At the MACE-MPA-0 (machine-learned potential) level, Ca$_{2}$Zn$_{2}$S$_{3}$O (space group #25) (remark: doubtful: the cell and its end members may not have kept one structure) shows an energy of mixing from CaZnO2 and CaZnS2 in the Pmmn structure of 93.42 meV/atom.
According to MACE-MPA-0 (machine-learned potential), CaZnSO (space group Pmm2) (remark: doubtful: the cell and its end members may not have kept one structure) has an energy of mixing from CaZnO2 and CaZnS2 in the Pmmn structure of 166.1 meV/atom.